With revTPSS, we obtain for La4Ir11 (P-3m1) a mass per unit volume of 16.15 g cm⁻³ and a total density of states (TDOS) at E_F of 0.79 per eV per atom.
With r²SCAN, we obtain for LaHfO3F (Cc) a mass per unit volume of 7.46 g cm⁻³, a decomposition energy (negative if stable) of 62 meV atom⁻¹ and a cohesive energy (E_coh) of 7.21 eV atom⁻¹.
Calculations on PdF4 (Fdd2) with r2SCAN+rVV10 yield a mass per unit volume of 5.03 g cm⁻³, a decomposition energy (negative if stable) of -106 meV atom⁻¹ and a cohesive energy (E_coh) of 2.99 eV atom⁻¹.
Calculations on NdYGaAlO6 (P-1) with r²SCAN yield a mass per unit volume of 6.49 g cm⁻³ and a decomposition energy (negative if stable) of 38 meV atom⁻¹.
With r²SCAN, we obtain for Sc2NiGa (Fm-3m) a mass per unit volume of 5.26 g cm⁻³, a decomposition energy (negative if stable) of 52 meV atom⁻¹, a cohesive energy (E_coh) of 4.44 eV atom⁻¹ and a total density of states (TDOS) at E_F of 0.57 per eV per atom.
With r²SCAN, we obtain for ErMgAu (P-62m) a mass per unit volume of 9.79 g cm⁻³, a decomposition energy (negative if stable) of -40 meV atom⁻¹ and a total density of states (TDOS) at E_F of 0.66 per eV per atom.
Calculations on IrPt2 (P-3m1) with r²SCAN yield a mass per unit volume of 21.61 g cm⁻³, a cohesive energy (E_coh) of 6.10 eV atom⁻¹ and a total density of states (TDOS) at E_F of 1.444 per eV per atom.
With r2SCAN+U, we obtain for TiV9O10 (C2/c) a mass per unit volume of 5.43 g cm⁻³ and a decomposition energy (negative if stable) of 63 meV atom⁻¹.
With MS2, we obtain for Ba4Ag3Si20 (Pm-3n) a mass per unit volume of 4.18 g cm⁻³ and a total density of states (TDOS) at E_F of 0.38 per eV per atom.
Calculations on Li2ZnMo2O8 (P1) with r2SCAN+U yield a mass per unit volume of 3.38 g cm⁻³ and a decomposition energy (negative if stable) of 40 meV atom⁻¹.
With r²SCAN, we obtain for Co16Al14SiB (Cmmm) a mass per unit volume of 6.38 g cm⁻³, a decomposition energy (negative if stable) of 51 meV atom⁻¹, a cohesive energy (E_coh) of 4.75 eV atom⁻¹ and a total density of states (TDOS) at E_F of 0.26 per eV per atom.
With r²SCAN, we obtain for FeIr2Be (Fm-3m) a mass per unit volume of 15.21 g cm⁻³, a decomposition energy (negative if stable) of 20 meV atom⁻¹, a cohesive energy (E_coh) of 6.04 eV atom⁻¹ and a total density of states (TDOS) at E_F of 0.35 per eV per atom.
Calculations on Tc3Sb3As4 (Im-3m) with r2SCAN+rVV10 yield a mass per unit volume of 8.58 g cm⁻³, a decomposition energy (negative if stable) of 78 meV atom⁻¹, a cohesive energy (E_coh) of 4.21 eV atom⁻¹ and a total density of states (TDOS) at E_F of 0.33 per eV per atom.
With r²SCAN, we obtain for PdIrO4 (P2/m) a mass per unit volume of 9.40 g cm⁻³, a decomposition energy (negative if stable) of -20 meV atom⁻¹, a cohesive energy (E_coh) of 4.48 eV atom⁻¹ and a total density of states (TDOS) at E_F of 0.18 per eV per atom.
Calculations on Cu2MgSiTe4 (Pmn21) with r2SCAN+rVV10 yield a mass per unit volume of 5.48 g cm⁻³, a decomposition energy (negative if stable) of 83 meV atom⁻¹ and a cohesive energy (E_coh) of 3.37 eV atom⁻¹.
Calculations on AuSnO4 (Cmmm) with r²SCAN yield a mass per unit volume of 8.76 g cm⁻³, a decomposition energy (negative if stable) of 198 meV atom⁻¹, a cohesive energy (E_coh) of 3.81 eV atom⁻¹ and a total density of states (TDOS) at E_F of 0.20 per eV per atom.
Calculations on K2Li3MnO4 (P42/nnm) with r2SCAN+U yield a mass per unit volume of 2.78 g cm⁻³ and a decomposition energy (negative if stable) of 28 meV atom⁻¹.
With r2SCAN+rVV10, we obtain for CaY2Te4 (Pnma) a mass per unit volume of 4.68 g cm⁻³, a decomposition energy (negative if stable) of 179 meV atom⁻¹ and a cohesive energy (E_coh) of 4.56 eV atom⁻¹.
With r²SCAN, we obtain for Cs2La6Au3Te12 (Cmcm) a mass per unit volume of 6.04 g cm⁻³, a decomposition energy (negative if stable) of 59 meV atom⁻¹, a cohesive energy (E_coh) of 4.12 eV atom⁻¹ and a total density of states (TDOS) at E_F of 0.41 per eV per atom.
With r2SCAN+rVV10, we obtain for Rb2HgI2Cl2 (P21/m) a mass per unit volume of 4.54 g cm⁻³, a decomposition energy (negative if stable) of -4 meV atom⁻¹ and a cohesive energy (E_coh) of 2.56 eV atom⁻¹.
With r²SCAN, we obtain for B7C4N7 (Cc) a mass per unit volume of 2.20 g cm⁻³, a decomposition energy (negative if stable) of 61 meV atom⁻¹ and a cohesive energy (E_coh) of 6.97 eV atom⁻¹.
Calculations on YGa6 (P4/nbm) with r²SCAN yield a mass per unit volume of 6.38 g cm⁻³, a cohesive energy (E_coh) of 3.37 eV atom⁻¹ and a total density of states (TDOS) at E_F of 0.146 per eV per atom.
Calculations on Hg3As4O12I2 (P-1) with r2SCAN+rVV10 yield a mass per unit volume of 6.47 g cm⁻³, a decomposition energy (negative if stable) of 11 meV atom⁻¹ and a cohesive energy (E_coh) of 3.49 eV atom⁻¹.
With r2SCAN0, we obtain for Mg7Cd(TeO4)(SO4)7 (P1) a mass per unit volume of 3.47 g cm⁻³.
Calculations on Hf3Zr3W4N6S8Br4F2 (P3) with r²SCAN yield a mass per unit volume of 6.44 g cm⁻³, a decomposition energy (negative if stable) of 25 meV atom⁻¹ and a cohesive energy (E_coh) of 5.92 eV atom⁻¹.
With r²SCAN, we obtain for Ba2ZnTeF4 (Amm2) a mass per unit volume of 5.57 g cm⁻³, a decomposition energy (negative if stable) of 122 meV atom⁻¹ and a cohesive energy (E_coh) of 4.57 eV atom⁻¹.
With r2SCAN+rVV10, we obtain for ScIn22MoSe30S6 (Cm) a mass per unit volume of 5.82 g cm⁻³, a decomposition energy (negative if stable) of 94 meV atom⁻¹, a cohesive energy (E_coh) of 3.47 eV atom⁻¹ and a total density of states (TDOS) at E_F of 0.00 per eV per atom.
With r²SCAN, we obtain for CdGaON (P-3m1) a mass per unit volume of 6.55 g cm⁻³, a decomposition energy (negative if stable) of 201 meV atom⁻¹ and a cohesive energy (E_coh) of 3.66 eV atom⁻¹.
Calculations on Ni8CrGe7Te8O48 (C2) with r2SCAN+U yield a mass per unit volume of 6.14 g cm⁻³ and a decomposition energy (negative if stable) of 26 meV atom⁻¹.
With r²SCAN, we obtain for Ta7WSi16 (P222) a mass per unit volume of 9.09 g cm⁻³, a decomposition energy (negative if stable) of 49 meV atom⁻¹ and a total density of states (TDOS) at E_F of 0.23 per eV per atom.
With r2SCAN+rVV10, we obtain for LiIn2AsTe2 (P-4m2) a mass per unit volume of 5.08 g cm⁻³, a decomposition energy (negative if stable) of 8 meV atom⁻¹ and a cohesive energy (E_coh) of 3.11 eV atom⁻¹.
Calculations on Na2Hf(BO3)2 (R-3) with r2SCAN+rVV10 yield a mass per unit volume of 4.71 g cm⁻³, a decomposition energy (negative if stable) of -16 meV atom⁻¹ and a cohesive energy (E_coh) of 6.37 eV atom⁻¹.